Compound & Symmetry & System & Theory & Remark & Result \\
\hline
Bi$_4$PO$_4$Cl & #12 & - & GGA-PBE & - & electron band mass 0.17 m₀ \\
Y$_8$Sc$_4$In$_4$SN$_{15}$ & #107 & - & r²SCAN & - & lattice constant a 6.810 Å; cell parameter along the c axis 19.06 Å \\
Al$_2$InGaO$_6$ & #146 & - & MS2 & doubtful: it includes the strain energy of another functional's geometry & heat of formation -2.39 eV/atom \\
MoGeSi & #107 & neutral interstitial carbon (C$_\text{i}$), vs. pure elements, 27 atoms/cell & DFT-LDA & doubtful: it includes the strain energy of another functional's geometry & formation energy 3.47 eV \\